Computed values

rutile tin(IV) oxide in P42/mnm, no. 136, substitutional manganese on the tin site, charge +1, spin 2, about C2v symmetry, nucleus: O with 1 Mn at 1.85 Å and 2 Sn at 2.11 Å, 1.85 Å from the atom with the most spin by PBEsol on HSE06 geometries -> ¹⁷O A_iso 0.56 MHz, ¹⁷O anisotropic hfi parameter (A∥ − a)/2 2.86 MHz, ¹⁷O quadrupole coupling constant 5.95 MHz, site spin magnetisation (Voronoi-cell integration) 0.079 electrons
bare Al(111), surface Al atom (bonded to 9 Al, and to W of the adsorbate; 0.2 Å above the adsorbate-free surface's top heavy atom) beside the adsorbed product of the step W(CO)5* → W(CO)4* + CO* (earlier: W(CO)6 dissociates at its bond to CO), coverage 0.91 per nm² by RPBE ΔSCF on r2SCAN+rVV10 geometries (remark: its lab check passed, but had no case like this; the product may have lower forms) -> binding energy of the Al 2p3/2 photoemission line (zero at the Fermi level, calibrated using one measured line) 72.78 eV, ΔEB(Al 2p3/2) relative to the substrate line 0.14 eV
bare rutile GeO2(110), ordered monolayer of the phosphonic acid C12H27O3P (R-PO(OH)2 → RPO3H* + H*, R = dodecyl, H* on a surface anion), 2.8 molecules per nm², 1 per cell by rev-vdW-DF2 (remark: this kind of calculation missed its lab check; sensitive to the slab's thickness) -> monolayer thickness (top atom of the uncoated surface to top atom of the molecules, excluding H) 9.6 Å
step RuCl2(CO)3* + B* → RuCl(CO)3* + BCl* on Ru(0001) with a preadsorbed B coverage of 23.9 nm⁻², supercell area of 1.59 nm² by RPBE//rev-vdW-DF2 (remark: an adsorbed state may be short-lived; the barrier may be too high, as the path starts above the reactants' lowest state; the surface itself rearranges; the layer rearranges into a higher form than its reference, and a lower one may exist; the search may have missed a lower arrangement of the layer) -> activation energy relative to the separately adsorbed reactants 2.30 eV
gallium mononitride, defect pair of substitutional lithium on the gallium site and substitutional manganese on the gallium site, charge -2, spin 2, about Cs symmetry, nucleus: Mn with 4 N at 1.85 to 2.04 Å, part of the defect and with the most spin by DFT-HSE06 (remark: transition-metal guests' couplings missed their lab check; the orbital term is left out, and may be large) -> ⁵⁵Mn A-tensor principal component (smallest in magnitude) -84.2 MHz, intermediate-magnitude principal value of the ⁵⁵Mn hyperfine tensor -96.2 MHz, A(⁵⁵Mn) principal value of largest magnitude -152 MHz, core-polarization contribution to the ⁵⁵Mn isotropic hyperfine constant -239 MHz
cubic nickel monoaluminide in Pm-3m, no. 221, under (110)[1-10] shear, all other stress components relaxed by DFT-r2SCAN -> change in volume when sheared to 1.4% strain 0.0 %, change in volume when sheared to 3.5% strain 0.0 %, change in volume when sheared to 7% strain 0.2 %, change in volume when sheared to 10.5% strain 0.3 %, change in volume when sheared to 14% strain 0.4 %, change in volume when sheared to 17.5% strain 0.6 %
CrF3 in its bulk form in R-3c, etch reaction CrF3(s) + Hhfac(g) → CrF2(hfac)(g) + HF(g) by ωB97M-V//r2SCAN+rVV10 (remark: only r2SCAN+rVV10 has a lab check's verdict) -> energy of the overall reaction per atom removed 3.13 eV
alpha-quartz silicon(IV) oxide, defect pair of substitutional hafnium on the silicon site and substitutional phosphorus on the silicon site, charge 0, spin 1/2, about C1 symmetry, nucleus: Si with 4 O at 1.60 to 1.63 Å, 3.14 Å from the atom with the most spin by DFT-HSE06 (remark: this charge is never the stable one; the isotropic part lacks core polarization) -> isotropic part of the ²⁹Si hyperfine tensor -7.11 MHz, A_dip(²⁹Si) (A∥ = A_iso + 2A_dip) -1.90 MHz